{"formula": "tetragonal ZnLaSr2", "sg": "No. 99", "xc": "DFT (r2SCAN)", "remark": "metallic, and in good metals electrons carry most of the heat", "B/G ratio": 1.49, "speed of sound (longitudinal) [km s⁻¹]": 3.15, "transverse sound velocity [km s⁻¹]": 1.87, "mean sound velocity vm [km s⁻¹]": 2.07, "Debye temperature TD [K]": 181, "minimum lattice thermal conductivity [W/mK]": 0.33}